Simulation summary

compound  system  theory  Hf–N distance for the bond formed in the reaction, in the product [angstrom]
β-Si3N4(0001) bearing 6.0 NH2 groups and 6.0 NH groups per nm²  reaction N-H* + HfCp(NMe2)3 → N-Hf(NMe2)3* + CpH (first ligand exchange), 1.50 nm² cell  r²SCAN+rVV10  2.06